Relaxed structures from a DFT study of the aqueous cleavage of the Ti-O bond of Ti(OSiH3)2(OH)-OSiH3 (a cluster model of a silicate of Ti) by F⁻; 3 further explicit waters

They can include metastable forms and fragments. Learned potentials proposed many of the starting structures.

The reactants' complex (1 F, 16 H, 7 O, 3 Si and 1 Ti atoms, charge -1, singlet), relaxed in B3LYP-D4 in a continuum of water:
28
pbc="F F F"
O -0.416 -1.612 -0.391
Ti 0.591 -0.146 -0.147
O 0.772 0.461 1.596
Si 0.964 0.177 3.193
O 2.254 -0.974 -0.211
Si 3.841 -0.987 0.181
O 0.841 0.952 -1.615
Si 0.462 1.863 -2.917
F -2.94 -1.833 -0.369
O -1.318 1.022 0.016
O -2.934 -0.33 1.761
O -3.026 0.223 -1.958
H -1.424 -1.708 -0.389
H -0.349 -0.113 3.829
H 1.861 -0.986 3.424
H 1.556 1.372 3.85
H 4.297 -2.382 0.415
H 4.651 -0.406 -0.923
H 4.089 -0.192 1.413
H -0.381 3.022 -2.522
H -0.284 1.059 -3.921
H 1.705 2.376 -3.549
H -1.855 0.661 0.766
H -1.896 0.871 -0.774
H -2.417 -0.774 2.45
H -2.998 -0.987 1.013
H -2.583 -0.008 -2.788
H -3.062 -0.625 -1.433

The products' complex (1 F, 16 H, 7 O, 3 Si and 1 Ti atoms, charge -1, singlet), relaxed in B3LYP-D4 in a continuum of water:
28
pbc="F F F"
O -0.624 -1.255 -0.969
Ti -1.68 -0.417 0.066
O -1.477 -1.309 1.721
Si -0.809 -1.368 3.199
O -0.848 1.177 0.628
Si 0.432 2.175 0.678
O 1.396 -2.557 0.104
Si 2.531 -1.565 0.769
F -3.443 -1.056 -0.128
O -2.513 0.947 -1.467
O -0.598 2.19 -2.847
O 1.037 0.034 -2.656
H 0.064 1.449 -2.856
H -1.83 -1.755 4.213
H -0.242 -0.053 3.604
H 0.285 -2.376 3.258
H 0.965 2.282 2.063
H 1.537 1.707 -0.2
H 0.044 3.544 0.238
H 3.281 -0.814 -0.274
H 1.924 -0.573 1.693
H 3.474 -2.426 1.52
H -1.841 1.443 -2.017
H -3.111 0.509 -2.091
H 0.448 -0.464 -2.027
H -0.818 2.351 -3.776
H 1.809 0.283 -2.126
H 0.606 -2.104 -0.318

An intermediate (1 F, 16 H, 7 O, 3 Si and 1 Ti atoms, charge -1, singlet), relaxed in B3LYP-D4 in a continuum of water:
28
pbc="F F F"
O -0.978 1.432 1.118
Ti 0.375 0.907 -0.098
O 2.058 1.678 -0.028
Si 3.563 1.506 0.614
O 0.84 -0.483 1.056
Si 1.028 -1.742 2.072
O 0.021 -0.297 -1.51
Si 0.523 -1.792 -1.994
F -0.247 2.347 -1.208
O -2.868 -0.443 -1.43
O -2.834 -0.564 1.363
O -2.943 2.365 -1.752
H -1.498 2.205 0.843
H 4.043 0.107 0.47
H 3.558 1.863 2.056
H 4.498 2.411 -0.102
H 1.643 -1.294 3.35
H 1.909 -2.776 1.467
H -0.287 -2.367 2.38
H 2.006 -1.861 -2.045
H 0.029 -2.837 -1.06
H -0.022 -2.064 -3.348
H -2.948 -0.57 -0.456
H -1.9 -0.383 -1.565
H -2.383 -1.357 1.693
H -2.139 0.141 1.361
H -1.983 2.474 -1.591
H -3.065 1.394 -1.653

An intermediate (1 F, 16 H, 7 O, 3 Si and 1 Ti atoms, charge -1, singlet), relaxed in B3LYP-D4 in a continuum of water:
28
pbc="F F F"
O -0.135 1.064 -2.107
Ti -1.341 0.245 -0.379
O -1.505 -1.246 -1.592
Si -0.711 -2.662 -1.697
O -2.384 -0.455 1.007
Si -2.018 -1.133 2.45
O 0.263 -0.406 0.342
Si 1.747 -0.823 0.842
F -2.81 1.076 -1.233
O -0.943 1.989 0.403
O 1.437 2.972 0.957
O 2.248 2.173 -1.504
H 2.074 2.468 -0.571
H -1.276 -3.479 -2.807
H -0.822 -3.464 -0.447
H 0.74 -2.467 -1.978
H -1.303 -2.425 2.283
H -3.277 -1.392 3.197
H -1.166 -0.232 3.271
H 2.16 -0.005 2.016
H 1.785 -2.255 1.244
H 2.757 -0.621 -0.232
H -1.549 2.694 0.131
H 0.518 2.595 0.805
H 0.019 0.382 -2.778
H 1.8 2.472 1.703
H 2.93 1.488 -1.43
H 0.761 1.448 -1.897

An intermediate (1 F, 16 H, 7 O, 3 Si and 1 Ti atoms, charge -1, singlet), relaxed in B3LYP-D4 in a continuum of water:
28
pbc="F F F"
O 2.359 -1.374 -0.753
Ti 0.868 -1.285 -0.02
O -0.62 -1.462 -1.25
Si -1.039 -0.824 -2.696
O 0.953 -0.506 1.744
Si 1.89 0.526 2.594
O 0.733 0.852 -0.666
Si 1.966 1.754 -1.326
F 0.607 -3.019 0.649
O -1.427 1.914 0.278
O -1.796 -0.041 2.115
O -2.774 -1.957 0.372
H -2.125 1.851 -0.393
H -1.91 -1.785 -3.427
H 0.151 -0.545 -3.543
H -1.803 0.443 -2.536
H 1.616 1.941 2.218
H 3.336 0.264 2.364
H 1.611 0.379 4.048
H 2.323 1.208 -2.653
H 3.151 1.729 -0.438
H 1.478 3.147 -1.466
H -2.004 -1.866 -0.244
H -0.105 1.313 -0.322
H -0.838 -0.259 2.115
H -1.664 1.234 0.968
H -2.203 -0.761 1.577
H -2.734 -2.871 0.691

An intermediate (1 F, 16 H, 7 O, 3 Si and 1 Ti atoms, charge -1, singlet), relaxed in B3LYP-D4 in a continuum of water:
28
pbc="F F F"
O -1.69 -1.908 1.225
Ti -1.394 -0.46 0.459
O -1.288 -0.652 -1.458
Si -0.889 -1.784 -2.565
O 0.775 -0.987 0.363
Si 1.454 -2.465 0.718
O -0.718 0.92 1.643
Si 0.437 1.03 2.794
F -3.084 0.353 0.382
O -0.23 1.887 -2.022
O -1.124 3.23 0.231
O 2.03 0.853 -0.947
H 1.318 -0.289 -0.139
H -1.438 -1.405 -3.895
H 0.588 -1.912 -2.701
H -1.432 -3.12 -2.198
H 1.288 -2.75 2.16
H 0.808 -3.531 -0.081
H 2.896 -2.391 0.378
H 0.06 2.083 3.776
H 1.754 1.409 2.213
H 0.608 -0.249 3.532
H -0.694 1.025 -1.929
H -0.594 2.434 -1.285
H -1.037 2.426 0.801
H -2.07 3.44 0.234
H 2.409 1.49 -0.323
H 1.257 1.322 -1.367

A reactant or product on its own (10 H, 4 O, 3 Si and 1 Ti atoms, singlet), relaxed in B3LYP-D4 in a continuum of water:
18
pbc="F F F"
O 1.269 -1.423 2.219
Ti 0.492 -0.618 0.782
O -1.179 -0.075 1.178
Si -2.641 0.679 1.158
O 1.432 0.839 0.281
Si 1.769 2.335 -0.317
O 0.451 -1.814 -0.571
Si 0.223 -2.368 -2.105
H 1.344 -1.009 3.094
H -2.449 2.135 0.949
H -3.471 0.128 0.058
H -3.324 0.451 2.455
H 2.36 2.204 -1.671
H 2.735 3.013 0.581
H 0.523 3.136 -0.398
H -1.205 -2.221 -2.484
H 1.065 -1.593 -3.049
H 0.605 -3.8 -2.161

A reactant or product on its own (1 F, 7 H, 3 O, 2 Si and 1 Ti atoms, singlet), relaxed in B3LYP-D4 in a continuum of water:
14
pbc="F F F"
O 2.509 0.692 0.801
Ti 1.107 -0.435 0.625
F 1.468 -1.991 1.47
O -0.363 0.28 1.34
Si -1.808 0.983 1.72
O 0.863 -0.751 -1.122
Si 0.215 -0.885 -2.633
H 2.623 1.32 1.534
H -2.467 0.18 2.778
H -2.666 1.028 0.512
H -1.558 2.358 2.214
H -1.138 -0.277 -2.648
H 1.092 -0.18 -3.599
H 0.124 -2.321 -2.994
